Calculated properties

Q: What does r2SCAN give for Ca on the Al site in PtAl2 (space group Fm-3m)?
A: The Bader charge on Ca is 1.29 e, the local magnetic moment on Ca is 0 μ_B, the defect relaxation volume is 13.3 Å^3, the shortest calcium-platinum distance is 2.72 Å and the shortest calcium-aluminum distance is 3.07 Å.

Q: What does r2SCAN give for Ca on the Ta site in TaN (space group P-6m2) (remark: a structure wasn't relaxed in its final electronic state)?
A: The Bader charge on Ca is 1.22 e, the local magnetic moment on Ca is 0.05 μ_B, the defect relaxation volume is 4.2 Å^3, the shortest calcium-nitrogen distance is 2.32 Å and the shortest calcium-tantalum distance is 2.88 Å.